Simulation summary

When a Si atom (in C5H14OSbSeSi; bonded to 3 C and Se) of the adsorbed product of the step O-Sb(OEt)2* + Se(SiMe3)2 → O-Sb(OEt)(Se(SiMe3))* + SiMe3(OEt) (earlier: Sb(OEt)3 binds at O-H and loses OEt as EtOH) on α-cristobalite SiO2(101) slab with single (Q3) silanols at a coverage of 4.9 nm⁻² (coverage 0.61 per nm²) is calculated with HSE06 ΔSCF on r²SCAN+rVV10 geometries (remark: not checked against measurements; the product may have lower forms; less sure, as electrons probably drifted into a level that the hole pulls down), the core-level Si 2p3/2 binding-energy shift (relative to Si bonded to 3 C and Se in gaseous Se(SiMe3)2) is 0.02 eV. When an ordered monolayer of the carboxylic acid C9H18O2 (R-COOH → RCOO* + ½ H2, R = octyl) on clean Ti(0001) (3.85 molecules per nm², 2 per cell) is calculated with rev-vdW-DF2 (remark: this kind of calculation missed its lab check; r2SCAN+rVV10's magnetism here may be an artefact; a carboxylate has bent over, and binds through its carbon too; without spin, though the layer may be magnetic), the adlayer thickness from the outermost atom of the uncoated surface to that of the adsorbates, disregarding hydrogen is 9.1 Å. We ran r2SCAN on the recoil ejection of Ru from the surface of initially bare Ru(0001), then modified (added O: 7.9 per nm²) (kick along the outward normal to the Ru atom, which has 9 Ru-Ru and 2 Ru-O bonds to the surface and lies 1.16 Å below the highest atom, 0.76 nm² cell at 0 K) (remark: this method missed its lab check on differences between elements' cohesive energies) and found that its energy to remove a neutral Ru atom to infinity without relaxation is 8.91 eV. We ran r²SCAN on r²SCAN+rVV10 geometries on one He atom in silicon-rich amorphous SiN:H network in which H makes up 13% of the atoms (Si52N56H16 cell) (at one cell's bottleneck, in a ring of 9 Si and 5 N atoms, centred 1.33 Å from the nearest atom of the undisturbed glass, closest contact He to H 1.87 Å) (remark: not checked against measurements; the glass is a bond-switching model) and found that its overall permeation barrier along the optimal minimum-energy path (MEP) through the glass, referenced to the isolated gas species is 1.03 eV and its diffusion energy barrier ΔE_diff (top of the easiest pathway through the glass, with the lowest-energy site as zero) is 1.00 eV. When an O atom (bonded to 1 In, 1 Ga and 1 Zn; 2.78 Å from the defect) at interstitial H (charge -1; as H on metal; nearest metals Ga at 1.6 Å, Zn at 2.4 Å, Ga at 2.8 Å, Zn at 2.9 Å and Ga at 3.0 Å) in amorphous In-Ga-Zn oxide (In:Ga:Zn = 1:4:1) is calculated with HSE06 on r²SCAN geometries (remark: such values missed their lab check; a learned potential made the glass; usually not the lowest form at this charge), the NQCC C_Q for ¹⁷O is 5.45 MHz. We ran HSE06-D3(BJ)//r²SCAN+rVV10 on the reaction O-H* + SiF4 → O-SiF3* + HF (first ligand exchange) on hydroxylated α-Al2O3(0001), with 15.3 bridging OH per nm² (1.37 nm² cell) and found that its theoretical gap between the highest occupied and lowest unoccupied levels of the unreacted thin slab (surface states included) is 5.65 eV, its E_HOMO (slab, vs. vacuum, before reaction) is -6.32 eV, its energy of the slab's lowest unoccupied state relative to the vacuum level before reaction is -0.67 eV, its theoretical thin-slab Eg including surface states after reaction and desorption of any gaseous byproduct is 6.09 eV, its highest occupied orbital energy E_HOMO of the reacted slab (vacuum level at zero, any gaseous product desorbed) is -7.03 eV and its energy of the slab's lowest unoccupied state relative to the vacuum level after reaction and removal of any gas-phase product is -0.94 eV. We ran HSE06 on r²SCAN+rVV10 geometries on α-PbO2-type TiO2 with 1 Zn and 1 W both substituting for Ti per 16 formula units (lowest arrangement found, stress-free, space group P1) (remark: not checked against measurements; the α-PbO2-type cell's phonons weren't tested) and found that its theoretical bandgap energy is 4.0 eV. We ran HSE06 on N_O with added H near the a-SiO2/a-InGaZnO4 interface (3.0 Å into the amorphous InGaZnO4 from interface 1) (remark: one site in one model; shallow levels aren't counted; the passivant doesn't stay bonded at the defect; includes a wider rearrangement of the stack; a more oxidized form may be more stable) and found that its stable charge state q at EF = EV (amorphous InGaZnO4) is 6 e and its stable charge state at the CBM of amorphous InGaZnO4 is 0.00 e. We ran r2SCAN on Li migration by the vacancy mechanism in HfB2 (space group P6/mmm) (on Hf's site, paired with a vacancy of Hf) (remark: this method missed its lab check; may not be converged with the cell's size) and found that its activation energy of diffusion at a fixed vacancy concentration is 5.51 eV. When a Pd dopant on a Ga site in monoclinic Ga2O3 (charge 0, spin 1/2, on the Ga site with 6 O at a mean 2.00 Å, about C1 symmetry, nucleus: O with 3 Ga at 1.85 to 2.02 Å and 1 Pd at 2.23 Å, 2.23 Å from the atom with the most spin) is calculated with DD-PBE0 on HSE06 geometries, the ¹⁷O hyperfine coupling (Axx + Ayy + Azz)/3 is -73.9 MHz, the A_dip(¹⁷O) (A∥ = A_iso + 2A_dip) is -20.0 MHz, the oxygen-17 quadrupole coupling constant (QCC) is -2.49 MHz and the spin-up minus spin-down electron count in the atom's Voronoi cell is 0.117 electrons. We ran ωB97X-D3(BJ) on the gas-phase reaction WF6 + Si(OOH)(OSiH3)3 → W(OOSi(OSiH3)3)F5 + HF (second reactant: a molecular model of a hydroperoxide; surface modeled: silica) (remark: the new group bends back onto the metal, which a surface may not allow) and found that its r(W–O) for the bond formed in the first product is 1.94 Å, its Mayer bond order of the first product's new tungsten–oxygen bond is 0.97 and its Hirshfeld charge q(W) in the first product is 0.90 e. When AlFI_ads → AlI_ads + F_ads on aluminum-terminated Ni2Al3(10-11) is calculated with harmonic transition-state theory on optB88-vdW//rev-vdW-DF2 (remark: the same calculation in rev-vdW-DF2 missed its lab check on barriers), the log10 k_fwd (s⁻¹) at 200 °C is 8.3, the log10 k_fwd (s⁻¹) at 300 °C is 9.0, the log10 k_fwd (s⁻¹) at 400 °C is 9.5 and the log10 of the reverse rate constant in s⁻¹ at 300 °C, per site at unit coverages is 7.2. When an O atom (bonded to 2 In and 2 Ga; 3.37 Å from the defect) at an O vacancy with one H 3.2 Å away (charge -1; as H on metal; the missing O was bonded to 3 Ga; the metals nearest to the vacant site are Ga at 1.6 Å, In at 1.8 Å, Ga at 2.1 Å, Ga at 3.1 Å and Ga at 3.4 Å) in amorphous In-Ga-O with In:Ga = 1:5 is calculated with LAK on r²SCAN geometries (remark: such values missed their lab check; a learned potential made the glass; metals trap two of the electrons, and in HSE06 such forms are almost never as stable as charge +1), the NQCC C_Q for ¹⁷O is 1.71 MHz. We ran PBEsol on rescaled r²SCAN geometries on a suspended 0.63 nm diameter [100]-oriented nanowire of tetragonal Ta2Si (space group I4/mcm) (12 atoms per repeat, as Ta8Si4) (remark: this method missed its lab check on elements' work functions) and found that its work function is 3.90 eV. We ran r²SCAN+rVV10 on the band of the Zn-O stretch of OH bonded to Zn (4 modes per cell) on hydroxylated wurtzite ZnO(10-10), with 3.0 terminal OH, 3.0 bridging OH and 3.0 H2O per nm² (1.3 nm² cell) (remark: not checked against measurements) and found that its per-cell infrared absorption intensity for light polarized normal to the surface is 45 km/mol. When a Li dopant on a Zn site in zinc-blende ZnS (space group F-43m) is calculated with r2SCAN, the unpaired-electron count n_unp at a net charge of 0 is 1 and the unpaired-electron count n_unp at a net charge of -1 is 0.0. When a lone Al adatom on an Bi-doped Al(111) surface (1/4 of top-layer sites substituted) is calculated with r²SCAN+rVV10 (remark: not checked against measurements; a lower route may have been missed; the adatom is metastable, as it's lower once it enters or rearranges the surface; it may sink or react before it hops; the added element's arrangement is assumed), the exchange diffusion barrier with a surface atom is 0.276 eV. We ran r²SCAN ΔSCF on N on O's site next to P on Si's site in HfSiO4 (space group I41/amd) (charge 0, atom: N with 1 P at 1.55 Å and 2 Hf at 2.11 to 2.21 Å, part of the defect) (remark: such values missed their lab check) and found that its N 1s binding energy minus that of nitrogen substituting for oxygen in charge state -1 is 1.33 eV, its N 1s initial-state CLS vs. N_O (q = -1) is 1.15 eV and its final-state contribution to the N 1s core-level shift relative to N on the O site in charge state -1 is 0.18 eV. When the band of the C-H stretch of CH2 bonded to C and N (mixed with the C-H stretch of CH3 bonded to N; the lower in wavenumber of 2 such; 4 modes per cell) at the reacting site after the step N-H* + Hf(NEtMe)4 → N-Hf(NEtMe)3* + HNEtMe on β-Si3N4(0001) with 6.0 NH2/nm² and 6.0 NH/nm² (1.5 nm² cell) is calculated with PBEsol (remark: such values missed their lab check in r2SCAN+rVV10; the product may have lower forms), the intensity-weighted harmonic frequency ΣI_iω_i/ΣI_i is 2805 cm-1. We ran optB88-vdW//rev-vdW-DF2 on the reaction Sc(CH3)Cp2* → ScCp2* + CH3* on Al/Sc-terminated Al3Sc(111) (remark: the same calculation in rev-vdW-DF2 missed its lab check; an adsorbate's ring lies on the surface, and has nearly left its metal) and found that its forward activation barrier from the adsorbed reactant is 0.25 eV. We ran HSE06 on S on O's site next to W on Hf's site in monoclinic HfO2 (space group P21/c) (charge -1, spin 3/2, on the O site with 3 Hf at a mean 2.08 Å, about C1 symmetry, nucleus: S with 1 W at 2.29 Å and 2 Hf at 2.40 to 2.49 Å, part of the defect, 2.29 Å from the atom with the most spin) (remark: the isotropic part lacks core polarization) and found that its smallest-magnitude principal value of the ³³S hyperfine tensor is -2.28 MHz, its ³³S A-tensor eigenvalue with the middle absolute value is -3.36 MHz and its largest-magnitude principal component of A(³³S) is -5.86 MHz. We ran r²SCAN-D4//ωB97X-D3(BJ) on the reactant complex of the gas-phase ligand exchange SiH3N(CH3)2 + SnCl4 → SiH2ClN(CH3)2 + SnHCl3 (singlet) (remark: not checked against measurements) and found that its enthalpy relative to the separated reactants at 298 K is -44.6 kJ/mol. We ran r²SCAN+rVV10//rev-vdW-DF2 on the dissociation of adsorbed SiH3N(CH3)2 into adsorbed N(CH3)2 and SiH3 on Si-terminated NbSi2(10-12) with 9.1 preadsorbed Cl atoms per nm² (1.53 nm² cell) (remark: the same calculation in rev-vdW-DF2 missed its lab check on clean surfaces' barriers; the layer has a lower arrangement that the search missed; the surface itself rearranges; the layer rearranges into a higher form than its reference, and a lower one may exist; the search may have missed a lower arrangement of the layer; may include a further rebuilding of the surface) and found that its apparent activation barrier, referenced to the gas-phase reactant is 0.86 eV. We ran LAK on r²SCAN geometries on a Ga atom (bonded to 5 O; 3.15 Å from the defect) at interstitial H (charge -1; as a hydroxyl; nearest metals Zn at 2.7 Å, Ga at 2.7 Å, Ga at 2.9 Å, In at 2.9 Å and Ga at 3.2 Å) in amorphous In-Ga-Zn-O (In:Ga:Zn = 1:3:2) (remark: such values missed their lab check; a learned potential made the glass; metals trap two of the electrons, and in HSE06 such forms are almost never as stable as charge +1) and found that its quadrupole interaction constant C_Q of the ⁷¹Ga nucleus is 12.8 MHz. When the aqueous cleavage of the Si-O bond of Si(CH3)2(OH)-OSiH3 (a cluster model of a low-k organosilicate) by H2F3⁻ (3 further explicit waters, etchant at 1 mol/L, associative path) is calculated with r²SCAN-D4/SMD//B3LYP-D4 (remark: this method missed its lab check; the change with temperature is unreliable), the log10(k_Eyring/s⁻¹) per bond at 80 °C with 1 mol/L etchant is 1.0. We ran r2SCAN on IrAl3 (space group P63/mmc) (Na3As-type structure, in tension along [2-1-10], other stresses relaxed) (remark: past the first instability in r2SCAN) and found that its volume change at 5% tensile strain is 2.1 %, its volume change at 7.5% tensile strain is 3.6 %, its volume change at 10% tensile strain is 5.2 %, its volume change at 12.5% tensile strain is 7.0 %, its volume change at 15% tensile strain is 8.7 % and its volume change at 17.5% tensile strain is 10.4 %. When a Ni dopant on a Ce site in ceria (CeO2) (space group Fm-3m) is calculated with r²SCAN with HSE06 band edges (remark: less sure for a partly filled d or f shell; r2SCAN misplaces the host's 4f levels; an unsure finite-size correction; the host's gap may be too narrow; this method missed its lab check), the ε(5+/6+) − Ev is 0.42 eV and the Ec − ε(5+/6+) is 3.21 eV. When the elementary step Ir(cod)(ads) + O(ads) → Ir(cyclo[CH2CH2CHCHCH2CHCHCH])(ads) + OH(ads) on Ir(100) (cod: 1,5-cyclooctadiene) is calculated with r²SCAN+rVV10//rev-vdW-DF2 (remark: the same calculation in rev-vdW-DF2 missed its lab check), the activation energy relative to the separately adsorbed reactants is 1.11 eV. We ran PBEsol on Re diffusion along the coincidence interface of Rh(111) with Al-terminated α-Al2O3(0001) (matched at 3:1 surface cells, rotated by 30°, Al2O3 strained by -2.2% and -2.2%) (remark: the same calculation in r2SCAN missed its lab check; an idealized interface; the cell's two interfaces act on each other across the thin layer) and found that its Re–V pair migration energy along [-101] (Rh sites) is 3.23 eV and its Re–V pair migration energy along [1-21] (Rh sites) is 3.23 eV. We ran r2SCAN on an O atom (bonded to 2 In and 2 Zn; 3.16 Å from the defect) at an O vacancy (charge +2; the missing O was bonded to 3 In and 1 Zn; nearest metals In at 2.0 Å, Zn at 2.3 Å, In at 2.4 Å, In at 2.7 Å and In at 3.5 Å) in amorphous In-Zn oxide (In:Zn = 1:3) (remark: such values missed their lab check; a learned potential made the glass; includes a lasting rearrangement of the glass) and found that its NQCC C_Q for ¹⁷O is 2.58 MHz and its EFG asymmetry parameter η is 0.36. When a N dopant on an O site paired with a Na dopant on a Mg site in MgO (charge +3, spin 1/2, about C1 symmetry, nucleus: O with 1 N at 1.36 Å, 3 Mg at 2.12 to 2.34 Å and 1 Na at 2.21 Å, 1.36 Å from the atom with the most spin) is calculated with r²SCAN on HSE06 geometries (remark: in a test radical the isotropic part was over 25% off the all-electron value), the ¹⁷O hyperfine coupling (Axx + Ayy + Azz)/3 is -25.3 MHz and the A_dip(¹⁷O) (A∥ = A_iso + 2A_dip) is -29.8 MHz. When a C atom (bonded to 3 H and C) of intact adsorbed C2H5 on clean Cu(111) (coverage 1.14 per nm²) is calculated with r²SCAN on r²SCAN+rVV10 geometries, the ground-state partial charge on C from Bader analysis is 0.01 e, the Bader charge of C with the core hole (hole charge included) is -1.10 e and the increase in the adsorbate's Bader electron population with the core hole (an overestimate of the charge transfer) is 0.44.